{"compound": "MgSn4Se5", "space_group": "C2/m, #12", "method": "DFT (PBEsol)", "VRH shear modulus G [GPa]": 27.92, "Hill Young's modulus EH [GPa]": 71.58, "Poisson's ratio from the Hill-averaged bulk and shear moduli": 0.282, "longitudinal sound velocity vl (polycrystalline) [km s⁻¹]": 3.965, "S-wave velocity of the polycrystalline material [km s⁻¹]": 2.185, "ΘD (elastic) [K]": 246.7}